Calculated properties

[r2SCAN] CuPt6W (space group #123): ε″ (interband, 3 eV) = 21, ε″ (interband, 5 eV) = 6.9